Simulation summary

Crystal & System & Theory & Remark & Result \\
\hline
interstitial H in amorphous In-Ga-Zn oxide (In:Ga:Zn = 2:2:1) & mean over sites & HSE06 (relaxed in HSE06) & a learned potential made the glass; not checked against measurements; the RPA puts such levels lower in energy & depth of the (+1/-1) level below the conduction band edge with only the hydride included in charge state -1 -0.90 eV \\
vacant O site in amorphous In–Ga–Zn oxide (In:Ga:Zn = 3:1:1) & 168-atom sample no. 6 & HISS & a learned potential made the glass; not checked against measurements & energy separation E$_{C}$ − E$_{T}$ for the +2/0 transition between the lowest-energy sites of the two charge states -0.20 eV \\
N_O defect in melt-quenched amorphous InGaZnO$_{4}$ (quench rate: 270 K/ps) & at an O site originally bonded to Ga at 1.90 Å, Zn at 1.98 Å, Zn at 2.05 Å, In at 2.19 Å & HSE06 (relaxed in HSE06) & a learned potential made the glass; not checked against measurements, and a related check on crystals missed; one site in one model & (+1/0) defect level below the bottom of the conduction band 0.82 eV; (0/-1) defect level below the bottom of the conduction band 0.87 eV; (+1/-1) defect level above the top of the valence band 1.83 eV; (+1/0) defect level above the top of the valence band 1.85 eV; (0/-1) defect level above the top of the valence band 1.80 eV \\
one N atom replacing one O atom in amorphous In-Zn oxide (In:Zn atomic ratio 1:1) & at an O site originally bonded to Zn at 1.96 Å, In at 2.09 Å, In at 2.14 Å, Zn at 2.22 Å & DD-PBE0 & a learned potential made the glass; not checked against measurements, and a related check on crystals missed; a single hole may be bound too weakly; one site in one model; includes a lasting rearrangement of the glass & (+1/0) defect level below the bottom of the conduction band 0.56 eV; (+1/0) defect level above the top of the valence band 2.18 eV \\
one F atom replacing one O atom in amorphous Ga-Zn oxide (Ga:Zn atomic ratio 2:1) & at an O site originally bonded to Ga at 1.83 Å, Ga at 1.94 Å, Zn at 2.09 Å & HSE06 (relaxed in HSE06) & a learned potential made the glass; not checked against measurements; one site in one model & (+1/-1) defect level below the bottom of the conduction band -0.50 eV \\
interstitial oxygen in amorphous indium zinc oxide (In:Zn = 1:5) & at a site where it rests at charge 0 as a peroxide ion, with O bonded to Zn at 1.99 Å, In at 2.21 Å, and O bonded to Zn at 2.03 Å, In at 2.20 Å, In at 2.47 Å & r²SCAN & a learned potential made the glass; not checked against measurements, and a related check on crystals missed; a single hole may be bound too weakly; one site in one model; includes a lasting rearrangement of the glass & (0/-1) defect level below the bottom of the conduction band 0.45 eV; (-1/-2) defect level below the bottom of the conduction band 0.64 eV; (0/-1) defect level above the top of the valence band 0.55 eV; (-1/-2) defect level above the top of the valence band 0.35 eV \\
interstitial H in amorphous Ga-Zn oxide (Ga:Zn = 5:1) & 174-atom sample no. 3 & HSE & a learned potential made the glass; not checked against measurements; the RPA puts such levels lower in energy & level depth E$_{C}$ − ε(+1/-1) with each charge at its own most stable site (charge -1 limited to the hydride form) -0.24 eV; energy separation E$_{C}$ − E$_{T}$ for the +1/-1 transition between the lowest-energy sites of the two charge states -0.24 eV \\
interstitial H in amorphous In2O3 & 180-atom sample no. 4 & HSE & a learned potential made the glass; not checked against measurements; the RPA puts such levels lower in energy & level depth E$_{C}$ − ε(+1/-1) with each charge at its own most stable site (charge -1 limited to the hydride form) -1.18 eV \\
vacant O site in amorphous In–Ga–Zn oxide (In:Ga:Zn = 2:3:1) & 174-atom sample no. 7 & r²SCAN & a learned potential made the glass; not checked against measurements; the RPA puts such levels lower in energy & energy separation E$_{C}$ − E$_{T}$ for the +2/0 transition between the lowest-energy sites of the two charge states -0.46 eV \\
O interstitial in amorphous In-Ga-Zn-O (In:Ga:Zn = 2:1:3) & at a site where it rests at charge 0 as a peroxide ion, with O bonded to Ga at 1.91 Å, In at 2.38 Å, and O bonded to Zn at 2.01 Å, Zn at 2.02 Å, Zn at 2.15 Å & r²SCAN & a learned potential made the glass; not checked against measurements, and a related check on crystals missed; a single hole may be bound too weakly; one site in one model; includes a lasting rearrangement of the glass & (0/-1) defect level below the bottom of the conduction band 0.54 eV; (-1/-2) defect level below the bottom of the conduction band 0.73 eV; (0/-1) defect level above the top of the valence band 0.46 eV; (-1/-2) defect level above the top of the valence band 0.28 eV \\
nitrogen substituting for oxygen in amorphous indium gallium zinc oxide (In:Ga:Zn = 5:1:6) & at an O site originally bonded to Zn at 1.99 Å, In at 2.05 Å, Zn at 2.12 Å, In at 2.31 Å & HSE & a learned potential made the glass; not checked against measurements, and a related check on crystals missed; a single hole may be bound too weakly; one site in one model & (+1/0) defect level below the bottom of the conduction band 1.20 eV; (0/-1) defect level below the bottom of the conduction band -0.04 eV; (+1/0) defect level above the top of the valence band 1.02 eV; (0/-1) defect level above the top of the valence band 2.26 eV \\
molecule of O$_{2}$ occupying an interstice in an amorphous oxide of In and Zn in the atomic ratio 2:1 & at a site beside a void where it rests at charge 0 as a triplet O2 molecule, with O bonded to Zn at 2.20 Å, and O bonded to Zn at 2.22 Å & DD-PBE0 & a learned potential made the glass; not checked against measurements, and a related check on crystals missed; one site in one model & (0/-2) defect level below the bottom of the conduction band 1.05 eV \\